Simulation summary

harmonic transition-state theory on optB88-vdW//rev-vdW-DF2 predicts that CCCH<sub>2</sub>CHO(a) → CH<sub>2</sub>CHO(a) + C2(a) on the tungsten (110) surface (remark: the same calculation in rev-vdW-DF2 missed its lab check on barriers) has a log10 k<sub>fwd</sub> (s⁻¹) at 200 °C of 6.4, a log10 k<sub>fwd</sub> (s⁻¹) at 300 °C of 7.6, a log10 k<sub>fwd</sub> (s⁻¹) at 400 °C of 8.4 and a log₁₀(k_−1/s⁻¹), reverse step, per site with θ = 1 for each reacting adsorbate, T = 300 °C of 3.5.